| formula | space group | case | theory | remark | result |
|---|---|---|---|---|---|
| aqueous conversion of [Ni(C3H4N2)(OH)(H2O)4]⁺ (octahedral, triplet, ligand bound by 1 ring N, protonated at ring N) to [Ni(C3H4N2)(OH)(H2O)3]⁺ (square pyramidal, triplet, ligand bound by 1 ring N, protonated at ring N) | - | balanced by liquid water; ligand, in any protonation state: imidazole | LC-ωPBE-D3(BJ)/SMD//B3LYP-D4 with no outer waters | not checked against measurements | standard Gibbs free energy change at 25 °C -2.3 kJ mol⁻¹ |
| diamond cubic Si | Fd3̄m, cubic | substitutional Cd dopant, charge 0, spin 1, about C3v symmetry, nucleus: Si with 3 Si at 2.31 to 2.34 Å and 1 Cd at 2.57 Å, with the most spin, mean of 3 alike | DD-PBE0 on HSE06 geometries | the ground state is unsure; the isotropic part lacks core polarization | Fermi-contact hyperfine coupling a for silicon-29 -30.3 MHz; anisotropic part b of the silicon-29 hyperfine interaction (where A∥ = a + 2b) -15.2 MHz |
| pair of neutral Mo and Cd atoms in vacuum | - | lowest electronic state found, spin-unrestricted | scalar-relativistic r2SCAN | - | ⟨S²⟩ value at R = 0.35 Å 6.02; ⟨S²⟩ value at R = 0.4 Å 2.06; ⟨S²⟩ value at R = 0.45 Å 6.04; ⟨S²⟩ value at R = 0.5 Å 12.03; ⟨S²⟩ value at R = 0.6 Å 2.04; ⟨S²⟩ value at R = 0.7 Å 2.03 |
| amorphous In-Ga-Zn oxide (In:Ga:Zn = 1:1:4) | - | O atom (of a hydroxyl; neighbours Ga at 1.92 Å (which has 4 O), Zn at 2.09 Å (4 O), Zn at 2.14 Å (4 O); H at 1.004 Å; 1.0 Å from the defect) at interstitial H (charge +1; as a hydroxyl; nearest metals Ga at 2.5 Å, Zn at 2.5 Å, Zn at 2.5 Å, Zn at 2.6 Å and Zn at 2.9 Å) | r2SCAN with half a core hole | such values missed their lab check; a learned potential made the glass | chemical shift of the O K absorption edge onset vs. the same atom with the defect absent 1.97 eV; centre-of-gravity shift of the O K-edge absorption spectrum with respect to the same atom in the defect-free cell 1.20 eV |